With hybrid DFT (HSE06), we obtain for Cu on Si's site in 4H-SiC (space group P63mc) (4H polytype, charge -1, spin 1, on the hexagonal site of Si, about C3v symmetry, nucleus: Si with 4 C at 1.82 to 1.90 Å, 3.04 Å from the atom with the most spin, mean of 3 alike) (remark: not fully relaxed) a net unpaired spin inside the atomic Voronoi polyhedron of 0.007 electrons, a l = 0 projected spin population in the atom's PAW sphere of 0.001 electrons, a net p-electron spin within the atom's projector augmented-wave sphere of 0.004 electrons and a Nd↑ − Nd↓ in the atom's PAW sphere of 0.001 electrons. With optB88-vdW//r²SCAN+rVV10, we obtain for the reaction O-H* + Hf(OtBu)4 → O-Hf(OtBu)3* + tBuOH (Hf(OtBu)4 = tetrakis(tert-butoxo)hafnium) at a full inhibitor layer of aniline (bound by aniline + OH* → C6H6N* + H2O; 4.2 per nm²), less one molecule per cell, on a-HfO₂ with an OH site density of 6.7 sites/nm² (surface cell area 1.19 nm²) (remark: not checked against measurements; a surface atom is drawn up, over an unknown barrier; an unconfirmed saddle; one patch of a glass that a learned potential made) a ΔETS (vs. separated reactants) of -0.09 eV and a ΔETS, inhibited minus uninhibited surface, each at its best site of 1.96 eV. With r²SCAN+rVV10, we obtain for antipolar orthorhombic (Pbca) ZrO2 with Ti on 25% of the cation sites (stress-free, one quasi-random Zr24Ti8O64 cell) an effective number of nearest neighbors of Ti of 6.4, an average bond length of Ti of 2.037 Å, an effective number of nearest neighbors of Zr of 6.8, an average bond length of Zr of 2.138 Å, an effective number of nearest neighbors of O of 3.4 and an average bond length of O of 2.105 Å. Calculations on Rh-on-Rh(111) thermal ALD with Rh[MeC(NMe)2](CO)₂ and N₂O half-cycles (doses: 10 Pa for 2 s then 100 Pa for 10 s, with 5 s purges, Me-amd: N,N'-dimethylacetamidinate) with a mean-field microkinetic model on RPBE//rev-vdW-DF2 (worse than guessing on published processes) (remark: this model missed its lab check; the model has no sink for the precursor's carbon, so any that stays limits growth; self-limited growth, with solid C favoured; growth that counts as self-limited may still rise with the dose) yield a net Rh deposition per ALD cycle at 200 °C of 6.2 atoms/nm² and a net Rh deposition per ALD cycle at 300 °C of 13 atoms/nm². Calculations on the reaction O-H* + MoO2Cl2 → O-MoO2Cl* + HCl at a full inhibitor layer of acetic acid (bound by AcOH + OH* → C2H3O2* + H2O; 3.9 per nm²), less one molecule per cell, on amorphous Ta2O5 with 4.7 OH per nm² (1.27 nm² cell, gas at 10 Pa) with transition-state theory on HSE06-D3(BJ)//r²SCAN+rVV10 (remark: not checked against measurements; from a constrained structure, not a true saddle; one patch of a glass that a learned potential made; other bonds change too; the slab has a lower form; with estimated vibrations) yield a log10 of the site-normalized net reaction rate in s⁻¹ at 250 °C, with competing channels neglected of -0.8, a log10 of the site-normalized net reaction rate in s⁻¹ at 400 °C, with competing channels neglected of 1.7 and a log10 of the site-normalized net reaction rate in s⁻¹ at 550 °C, with competing channels neglected of 1.2. With r²SCAN+rVV10//rev-vdW-DF2, we obtain for CH₂CN* dissociation into CH₂* and CN* on the Co/Si-terminated CoSi(100) surface (remark: not checked against measurements; the slab's lower magnetic state isn't used) an energy of reaction with all species adsorbed separately of 0.18 eV. With RPBE, we obtain for OH on unpassivated RuAl(110) (undissociated, 1.00 molecules/nm²) a shortest bond length between an O atom of the adsorbate and an Al atom of the surface of 1.85 Å. Calculations on the anation of [Ce(H₂O)₈]³⁺ by C₂H₄NO₂⁻ in aqueous medium to yield [Ce(C₂H₄NO₂)(H₂O)₇]²⁺ and H₂O (ligand, in any protonation state: glycinate) with r²SCAN-D4/SMD//B3LYP-D4 with no outer waters (remark: the same calculation in ωB97M-V/SMD missed its lab check; the method's mean absolute error on like measurements is 8.8 log units; Ce's f orbital was held fixed, which can move it by several kJ/mol) yield a decadic logarithm of the complexation constant at 25 °C of 8.7. With DD-PBE0 on HSE06 geometries, we obtain for a missing In atom in zinc blende InP (space group F4̄3m, #216) (charge -1, spin 1, about C2v symmetry) (remark: such values missed their lab check; a lower, rearranged state exists; the ground state is unsure; not corrected for spin contamination; values under 150 MHz may be the supercell's) a spin-spin contribution to the zero-field splitting D of -827 MHz and a magnitude of the transverse zero-field splitting from dipolar spin-spin coupling alone of 117 MHz. Calculations on an In atom (neighbours O at 2.06, 2.06 and 2.11 Å; H at 1.73 Å; nearest metal Zn at 3.17 Å; 1.73 Å from the defect) at an O vacancy holding two H (charge 0; as two H on metals; the missing O was bonded to 4 In; nearest metals In at 2.1 Å, In at 2.2 Å, In at 2.6 Å, In at 2.6 Å and In at 3.3 Å) in amorphous In-Ga-Zn-O (In:Ga:Zn = 4:2:3) with HSE06 ΔSCF on r²SCAN geometries (remark: not checked against measurements; a learned potential made the glass) yield an In 3d XPS binding energy shift vs. the mean over In atoms in the defect-free film of 0.03 eV. Calculations on an N atom (in C11H24HfN3; bonded to 2 C and Hf; N-C 1.43 to 1.44 Å, N-Hf 2.10 Å) of reacted HfCp(NMe2)3 (turned into C11H24HfN3 (with H from the slab, on O)) on hydroxylated (1̄11) surface of monoclinic ZrO₂ with 4.5 bridging OH groups per nm² (surface coverage 0.75 nm⁻²) with HSE06 ΔSCF on r²SCAN+rVV10 geometries (remark: not checked against measurements; other products may be lower) yield a N 1s binding energy shift vs. N bound to 2 C and Hf in HfCp(NMe2)3 vapor of -0.94 eV. Calculations on diffusion of interstitial Ar in wurtzite GaN (space group P6₃mc, #186) (path: the lowest for long-range travel within one plane, charge 0) with DFT (r2SCAN) (remark: not checked against measurements) yield a minimum eigenvalue of ΔPij = Pij(saddle) − ⟨Pij(ground state)⟩, averaged over orientations, P being the elastic dipole tensor (positive for expansion) of -12.5 eV, an intermediate principal component of the activation elastic dipole, saddle point minus orientation-averaged ground state (positive if it expands the crystal) of 7.9 eV and a maximum eigenvalue of the elastic dipole difference P_saddle − ⟨Pgs⟩, with ⟨ ⟩ the average over orientations (positive = expansive) of 9.6 eV. With r²SCAN+rVV10, we obtain for Gd-substituted polar orthorhombic Hf₀.₅Zr₀.₅O₂ with Gd on 6.25% of cation sites and 1.56% of the O sites vacant to compensate it (at zero stress, single quasirandom Hf₁₅Zr₁₅Gd₂O₆₃ supercell without domain walls, tensor axes: 1 long axis, 3 along P (P = 0 in fluorite)) a clamped-ion e33 of 0.60 C/m2, an internal-strain contribution to the piezoelectric constant e33 of -2.12 C/m2 and an elastic constant C33 without internal-strain relaxation of 427 GPa. With DFT (r2SCAN), we obtain for Sc-doped wurtzite AlN with Sc on 33.3% of cation sites ((0001) film, +3% biaxial strain, one Al₃₂Sc₁₆N₄₈ SQS, single-domain) (remark: not checked against measurements) an elastic stiffness constant C11 of 286 GPa, an elastic stiffness constant C12 of 130 GPa, an elastic stiffness constant C13 of 127 GPa, an elastic stiffness constant C33 of 144 GPa and an elastic stiffness constant C44 of 125 GPa. Calculations on an O atom (of a hydroxyl; neighbours Zn at 1.93 Å (which has 4 O), In at 2.13 Å (6 O), Zn at 2.17 Å (5 O); H at 0.979 Å; 0.98 Å from the defect) at interstitial H (charge +1; as a hydroxyl; nearest metals Zn at 2.2 Å, Zn at 2.4 Å, In at 2.5 Å, Ga at 2.7 Å and Ga at 2.8 Å) in InGaZnO₄ (amorphous) with DFT (r2SCAN) (remark: such values missed their lab check; a learned potential made the glass) yield a nuclear quadrupole coupling constant C_Q of ¹⁷O of -4.66 MHz and a η (EFG) of 0.58. Calculations on Y at a substitutional site in Ge-I (q = -1, Y relaxed off-site, no electron–phonon scattering, defect density 1e20 cm⁻³) with r²SCAN + T-matrix and Boltzmann transport (remark: this method missed its lab check on dopants that give free carriers; rough, as an atom is too loosely held to be harmonic) yield a kL (T = 300 K, boundary scattering length 20 nm) of 5.43 W/m·K, a kL (T = 300 K, boundary scattering length 100 nm) of 8.76 W/m·K and a kL (T = 300 K, boundary scattering length 1000 nm) of 12.0 W/m·K. Calculations on a freestanding (0001)-oriented α-Al₂O₃ (corundum structure, R3̄c) film 8 cation layers thick (+2% biaxially strained bare slab, indexed to a 4.8 × 4.8 × 13.0 Å cell) with r²SCAN+rVV10 (remark: not checked against measurements; the k-mesh can miss a band edge) yield an electron affinity measured from the bulk EC to the mean of the two surface vacuum levels of 0.39 eV. Calculations on an In atom (bonded to 6 O; 3.94 Å from the defect) at interstitial H (charge -1; as H on metal; nearest metals Zn at 1.6 Å, Zn at 1.9 Å, Zn at 2.8 Å, Zn at 3.0 Å and In at 3.1 Å) in amorphous In-Ga-Zn oxide (In:Ga:Zn = 2:1:3) with DFT (r2SCAN) (remark: such values missed their lab check, which had only other elements; a learned potential made the glass; the structure isn't a minimum in HSE06; usually not the lowest form at this charge) yield a ¹¹⁵In C_Q of 196 MHz and a η (EFG) of 0.79. Calculations on Co migration by the interstitial mechanism in diamond cubic Si (space group Fd-3m) (path: the lowest for long-range travel, charge 0) with DFT (r2SCAN) yield an Em of 0.24 eV. Calculations on an O atom (bonded to 1 In, 2 Ga and 1 Zn at 1.93 to 2.21 Å) in amorphous In-Ga-Zn oxide (In:Ga:Zn = 1:3:2) (defect-free, quenched sample 3) with HSE06 on r²SCAN geometries (remark: such values missed their lab check; a learned potential made the glass; the sign means little, as η is near 1) yield a nuclear quadrupole coupling constant C_Q of ¹⁷O of -2.87 MHz. With ωB97M-V//PBE0-D3(BJ), we obtain for the gas-phase reaction AlH2(NHtBu) → AlH2 + NHtBu (remark: not checked against measurements) a bond dissociation enthalpy at 298 K of 435.1 kJ/mol, a reaction Gibbs free energy at 298 K and 1 bar of 383 kJ/mol, a reaction Gibbs free energy at 500 K and 1 bar of 346 kJ/mol and a reaction Gibbs free energy at 700 K and 1 bar of 310 kJ/mol. Calculations on gaseous P(NH2) (name: amidophosphorus) with PBE0-D3(BJ)//ωB97X-D3(BJ) (remark: not checked against measurements) yield a vertical detachment energy of the anion of 0.56 eV. With r²SCAN+rVV10, we obtain for ZnEt2 adsorbed on amorphous Si2N2O with 1.7 NH2, 3.4 OH and 3.4 NH per nm² (coverage 0.85 per nm², intact) (remark: one small patch, and a learned potential made the glass; the surface is metastable, as it has a lower form) a sum of the net atomic Bader charges over the adsorbate of -0.01 e and a vacuum level shift ΔE_vac due to adsorption of 0.27 eV. Calculations on SiMe3Cl adsorbed on bare α-quartz SiO2(0001), closed by siloxane bridges (undissociated, 0.70 molecules/nm²) with r²SCAN+rVV10 yield a d_min(H_ads···O_surf), nonbonded of 2.58 Å.